First-principles data

| crystal | system | functional | remark | log10 of the uptake rate on Mo(110) over that on SiO2 (250 °C) | log10 of the uptake rate on Mo(110) over that on SiO2 (400 °C) | log10 of the uptake rate on Mo(110) over that on SiO2 (550 °C) |
|---|---|---|---|---|---|---|
| clean Mo(110) compared with amorphous SiO2 with an OH density of 4.1 nm⁻² | initial uptake of MoCl5 after the inhibitor benzenethiol (100 Pa; a layer with a one-molecule gap in each cell wherever it stays), precursor at 10 Pa | transition-state theory on rev-vdW-DF2//r2SCAN+rVV10 (no better than guessing on published processes) | this method missed its lab check on sticking probabilities; first steps on ideal surfaces, not a film's selectivity; one patch of a glass that a learned potential made; the slab has a lower form; this approach missed its lab check on selectivity; uptake on Mo(110) may be too high; uptake on SiO2 may be too low | 2.0 | 2.5 | 2.8 |